Calculated properties

Crystal; Symmetry; System; Theory; Remark; Result
(100) Pd3Se surface; Cmcm, #63; slab thickness = 7.7 Å; optB88-vdW; doubtful: it includes the strain energy of another functional's geometry; surface energy 1.40 J/m²
Ir6SrSiAs3; P-6m2, #187; -; SCAN+rVV10; -; density of states within about 0.4 eV of the Fermi level 0.383 states/eV per atom
Ti2Nb6GaB7; Cm; close pair; r2SCAN meta-GGA; -; shortest distance between the two Ga atoms 2.245 Å
BiMgSrI; R-3m, #166; two-dimensional structure, layer count 2; DFT-LDA; -; electron affinity 3.88 eV
Ag2LiSbSe4; I-4, #82; -; evGW0@r2SCAN; -; theoretical gap between filled and empty levels 0.986 eV
(11-20) SnPbPo2 surface; R-3m, #166; slab thickness = 4.6 Å; MS0; -; electron affinity 3.82 eV
(001) AlCo6Fe5 surface; Immm, #71; slab thickness = 11.9 Å; PET-OMat-S (machine-learned potential); -; surface energy 2.43 J/m²
ZnKAs; P-6m2, #187; sulfur-for-arsenic substitution, 1/12 substitution; r2SCAN meta-GGA; doubtful; substitution energy -0.18 eV
Pt2IrMo3; P2/m, #10; -; r2SCAN meta-GGA; -; "lattice constant a 4.901 Å; lattice constant b 2.743 Å; lattice constant c 13.37 Å; density 16.08 g/cm³; mean distance to the nearest neighbour 2.717 Å; β of the conventional cell 90.05 °"
Pb2Cd2SnSe5; R-3m; (010) surface, 8.4 Å film; r2SCAN meta-GGA; -; electron affinity 3.64 eV
(100) OsLaGe3 surface; I4mm, #107; slab thickness = 17.7 Å; HSE06 hybrid DFT; doubtful: it includes the strain energy of another functional's geometry; surface energy 1.30 J/m²
Ba2F2BrI; P4mm, #99; tellurium-for-bromine substitution, 1/4 substitution; r2SCAN+D3(BJ)-ATM; -; "theoretical widest gap near the Fermi level 3.141 eV; theoretical gap between filled and empty levels 0.613 eV"